When Rb3La3PuO8 (R-3m) is calculated with r²SCAN+U, the heat of formation is -3.0 eV per atom.

We ran DFT-r2SCAN on PdPtAgSn (F4̄3m, cubic) and found that its mean atoms-in-molecules (AIM) charge on Pd is -0.28 e, its mean atoms-in-molecules (AIM) charge on Pt is -0.73 e, its mean atoms-in-molecules (AIM) charge on Ag is 0.15 e and its mean atoms-in-molecules (AIM) charge on Sn is 0.87 e.